[optB88-vdW//rev-vdW-DF2] RuF5 adsorbate on Ru(0001) (remark: the same calculation in rev-vdW-DF2 missed its lab check on binding energies): ΔG_ads (harmonic approximation, 200 °C, 10 Pa) = -3.09 eV, ΔG_ads (harmonic approximation, 300 °C, 10 Pa) = -2.80 eV, ΔG_ads (harmonic approximation, 400 °C, 10 Pa) = -2.52 eV